[SevenNet-0 (machine-learned potential)] Ba1 O6 Pb1 Sn2 (space group P4/mmm), under uniaxial strain of +0.5% in the [001] direction: average volume per atom = 14.4 Å³ per atom
[DFT-PBE] Ni6 Pd1 (space group R-3): cell parameter a = 6.717 angstrom, lattice parameter c = 6.226 angstrom, mass per unit volume = 9.389 g/cc, mean nearest-neighbour distance = 2.487 angstrom, minimum distance from Pd to its nearest neighbors = 2.559 angstrom, longest Pd–X distance (X = first-shell neighbor) = 2.570 angstrom
[r2SCAN+rVV10] In6 N1 Sb5 (space group P31m): calculated band gap Eg = 0.00 eV
[DFT-PBE] ScInSi2O7 (space group C2): lowest optical phonon frequency at Γ (imaginary shown as negative) = 124.7 cm^-1
[DFT-PBEsol] Cu3PS4 (space group Pm), +0.8% biaxial strain in the (001) plane (remark: doubtful): average in-plane stress (tensile positive) = 1.390 GPa
[revPBE+D3] Al5 Bi1 P4 (space group I-4): C13 = 57.95 GPa, C33 = 114.0 GPa, C44 = 57.18 GPa
[DFT-PBEsol] Ba1 Ir1 O4 Sr1 (space group I4mm), +2.4% biaxial strain parallel to (001): average volume per atom = 14.8 Å³ per atom
[revPBE] Ta1 Ti1 (space group Cmmm), -2.4% axial strain along [100] at fixed cross-section: density of states at the Fermi level = 1.766 states/eV per atom, average vF = 3.600 10⁵ m/s, energy difference ΔE with respect to the unstrained lattice = 6.116 meV per atom, uniaxial stress σ (positive in tension) = -4.625 GPa
[GFN1-xTB (tight binding)] Co2 Ge1 Ni2 Si3 (space group Pm), under uniaxial strain of +1% in the [001] direction: average volume per atom = 13.0 Å³ per atom
[PBE+D4] Cd1 Se5 (space group Pmn2₁): hole conductivity effective mass (directional harmonic mean) = 0.644 m0
[DFT-PBEsol] Cd3 Hg1 S2 Se2 (space group Pmm2) (remark: doubtful: the gap is so narrow that the bands may be inverted): hole conductivity effective mass (directional harmonic mean) = 0.114 m0
[rev-vdW-DF2] AlB4N3As2 (space group Cm): hole conductivity effective mass (directional harmonic mean) = 0.447 m0
[PET-MAD-S 1.6 (machine-learned potential)] Nb1 O5 Ta1 (space group P2₁/m): average volume per atom = 13.8 Å³ per atom
[MACE-MPA-0 (machine-learned potential)] niobium disilicide (space group Fm-3m): E_form = 0.34 eV/atom; vs expt.: NbSi2 (hexagonal, P6222): formation enthalpy = -138.1 kJ/mol (298 K)
[DFT-r2SCAN] Ga1 In2 N3 (space group Imm2): calculated band gap Eg = 0.39 eV
[DFT-PBEsol] β-tin Ge (space group I41/amd): average DOS within approximately ±0.2 eV of the Fermi level = 0.410 states/eV per atom, average vF = 13.20 10⁵ m/s